Calculated properties

At the GW (G₀W₀@HSE06) level, trigonal PbSn2Te3 (P-3m1, trigonal) shows a computed smallest valence-to-conduction band gap at the same k-point of 0.600 eV.
According to HSE06, orthorhombic MgSn2Se3 (Immm, orthorhombic) has a computed smallest valence-to-conduction band gap at the same k-point of 0.911 eV.